Simulation summary

[DFT (PBE)] AuCuSn₈ (space group C222), +1% uniaxial strain along [010], other dimensions held (remark: doubtful: the k-mesh, or the interpolation on it, may be too coarse): energy difference ΔE with respect to the unstrained lattice = 0.547 meV per atom, uniaxial stress σ (positive in tension) = 0.730 GPa
[vdW-DF-cx] CaCuP (space group P6₃/mmc), -1% biaxial strain in the (0001) plane: mean density of states in a window of roughly ±0.2 eV centred on EF = 0.166 states/eV per atom